With AM05, we obtain for WNb3C4 (P-6m2, hexagonal) an electronic density of states near the Fermi level (within about 0.2 eV) of 0.727 states/eV per atom.

Calculations on PtMn (Pm-3m, cubic) (cell parameters taken from NiMn) with HSE06 yield an electronic density of states near the Fermi level (within about 0.2 eV) of 0.299 states/eV per atom, a near-E_F spin polarization of -24.23 % and a largest local magnetic moment (spin contribution) of 4.180 μB. Experimentally, unstrained PtMn (ordered) has an ordered moment of 4.3 μB (for Mn, neutron diffraction).

With r2SCAN, we obtain for TiZrVSe6 (R3, rhombohedral) (cell parameters taken from TiZrSnSe6) an electronic density of states near the Fermi level (within about 0.2 eV) of 0.409 states/eV per atom, a near-E_F spin polarization of 67.62 % and a largest local magnetic moment (spin contribution) of 1.526 μB.

With r2SCAN+D3(BJ), we obtain for VTi3Si2Ge2 (Pm, monoclinic) an electronic density of states near the Fermi level (within about 0.2 eV) of 0.560 states/eV per atom.

Calculations on Al2AsSb (R-3m, rhombohedral) with r2SCAN yield an electronic density of states near the Fermi level (within about 0.2 eV) of 0.346 states/eV per atom and a mean carrier speed at the Fermi energy of 8.640 10⁵ m/s.

Calculations on Zr5Te (C2/m, monoclinic) with r2SCAN+SOC yield an electronic density of states near the Fermi level (within about 0.2 eV) of 0.972 states/eV per atom.

With LDA, we obtain for FeGeN2 (P63/mmc, hexagonal) an electronic density of states near the Fermi level (within about 0.2 eV) of 0.541 states/eV per atom, a near-E_F spin polarization of -12.66 % and a largest local magnetic moment (spin contribution) of 1.361 μB.

With PBEsol, we obtain for Nb3TiMo4 (P4/mmm) an electronic density of states near the Fermi level (within about 0.2 eV) of 0.896 states/eV per atom.

With AM05, we obtain for NiCo2SiGe (P-6m2, hexagonal) (pressurized to 12 GPa) an electronic density of states near the Fermi level (within about 0.2 eV) of 0.834 states/eV per atom.

With TPSS, we obtain for ScZrP (P4/nmm) an electronic density of states near the Fermi level (within about 0.2 eV) of 0.907 states/eV per atom.

With PBEsol, we obtain for CoW (Pm-3m, cubic) (cell parameters taken from CoFe) an electronic density of states near the Fermi level (within about 0.2 eV) of 1.423 states/eV per atom and a largest local magnetic moment (spin contribution) of 0.000 μB.

Calculations on MgLu3O (Pm-3m, cubic) (+3% isotropic strain within the (111) plane) with r2SCAN yield an electronic density of states near the Fermi level (within about 0.2 eV) of 0.532 states/eV per atom, a strain energy of 20.36 meV per atom and an average in-plane stress (tensile positive) of 5.010 GPa.

Calculations on Ga2PN (P4/mmm) (+2.4% biaxial strain in the (001) plane) with PBEsol yield an electronic density of states near the Fermi level (within about 0.2 eV) of 0.484 states/eV per atom, a mean carrier speed at the Fermi energy of 5.030 10⁵ m/s and an average in-plane stress (tensile positive) of 5.558 GPa.

Calculations on LaZnSi (I41md, tetragonal) with r2SCAN+SOC yield an electronic density of states near the Fermi level (within about 0.2 eV) of 0.656 states/eV per atom.

With BLYP, we obtain for MoPt2Ni (P4/mmm) an electronic density of states near the Fermi level (within about 0.2 eV) of 1.451 states/eV per atom, a mean carrier speed at the Fermi energy of 2.646 10⁵ m/s, a near-E_F spin polarization of 4.68 % and a largest local magnetic moment (spin contribution) of 0.605 μB.

Calculations on B35 FeGe with r2SCAN+rVV10 yield an electronic density of states near the Fermi level (within about 0.2 eV) of 0.517 states/eV per atom, a near-E_F spin polarization of -0.08 % and a largest local magnetic moment (spin contribution) of 2.397 μB. Measurements on FeGe (P6/mmm) find an ordered moment of 1.7 μB (hexagonal, for Fe, neutron diffraction).

With HSE06, we obtain for HfZrLiAg (P4mm, tetragonal) an electronic density of states near the Fermi level (within about 0.2 eV) of 0.392 states/eV per atom.

With LAK, we obtain for Ti2RhPtGa2 (P-6m2) (+2.4% biaxial strain in the (0001) plane) an electronic density of states near the Fermi level (within about 0.2 eV) of 0.483 states/eV per atom.

Calculations on SrMoAsO6 (P312, trigonal) with PBEsol+U yield an electronic density of states near the Fermi level (within about 0.2 eV) of 0.269 states/eV per atom.

Calculations on TiAs (P4/nmm, tetragonal) with MS1 yield an electronic density of states near the Fermi level (within about 0.2 eV) of 0.668 states/eV per atom and a mean carrier speed at the Fermi energy of 3.843 10⁵ m/s.

With HSE06, we obtain for ScHfNi (P4/nmm, tetragonal) (cell parameters taken from YHfNi) an electronic density of states near the Fermi level (within about 0.2 eV) of 0.737 states/eV per atom.

With r2SCAN, we obtain for SnGe5 (Imm2) (+3% biaxial strain in the (010) plane) an electronic density of states near the Fermi level (within about 0.2 eV) of 0.034 states/eV per atom, a strain energy of 19.56 meV per atom and an average in-plane stress (tensile positive) of 3.967 GPa.

With PBEsol, we obtain for Ta2HfSiC4 (P3m1, trigonal) an electronic density of states near the Fermi level (within about 0.2 eV) of 0.351 states/eV per atom, a Voigt–Reuss–Hill shear modulus of 61.23 GPa, an isotropic Young's modulus in the Voigt–Reuss–Hill (VRH) scheme of 166.7 GPa, a C11 of 316.2 GPa, a C12 of 129.3 GPa and a C13 of 137.9 GPa.

With r2SCAN+rVV10, we obtain for SrAg2Si2 (I4/mmm) an electronic density of states near the Fermi level (within about 0.2 eV) of 0.285 states/eV per atom.

With PBEsol, we obtain for TaNb2HfC4 (P3m1, trigonal) an electronic density of states near the Fermi level (within about 0.2 eV) of 0.456 states/eV per atom.

With MS1, we obtain for Sc2TiAlC (P4/mmm, tetragonal) an electronic density of states near the Fermi level (within about 0.2 eV) of 0.480 states/eV per atom.

Calculations on TaMo5 (Cmmm) (at 5 GPa) with r2SCAN yield an electronic density of states near the Fermi level (within about 0.2 eV) of 0.467 states/eV per atom.

Calculations on GaAlNAs (R3m, rhombohedral) (cell parameters taken from GaAlNP) with rVV10 yield an electronic density of states near the Fermi level (within about 0.2 eV) of 0.119 states/eV per atom.

With LDA, we obtain for HfNi5 (Cmmm, orthorhombic) (+3% isotropic strain within the (100) plane) (remark: doubtful: the average over energy may be far from the value at the Fermi level itself, and can even change the other way) an electronic density of states near the Fermi level (within about 0.2 eV) of 1.039 states/eV per atom.

Calculations on Ba2SnGe (Amm2) (+0.75% biaxial strain in the (001) plane) with HSEsol yield an electronic density of states near the Fermi level (within about 0.2 eV) of 0.267 states/eV per atom, a mean carrier speed at the Fermi energy of 2.910 10⁵ m/s, a strain energy of 0.970 meV per atom and an average in-plane stress (tensile positive) of 0.492 GPa.

Calculations on LaHfCu2 (P4/mmm, tetragonal) (cell parameters taken from LaHfRh2) with r2SCAN+SOC yield an electronic density of states near the Fermi level (within about 0.2 eV) of 0.956 states/eV per atom and a mean carrier speed at the Fermi energy of 3.843 10⁵ m/s.

With PBEsol, we obtain for RhSn2 (Fm-3m) an electronic density of states near the Fermi level (within about 0.2 eV) of 0.387 states/eV per atom, a mean carrier speed at the Fermi energy of 8.416 10⁵ m/s, a Voigt–Reuss–Hill shear modulus of 34.19 GPa, an isotropic Young's modulus in the Voigt–Reuss–Hill (VRH) scheme of 93.30 GPa, a C11 of 164.8 GPa and a C12 of 89.52 GPa.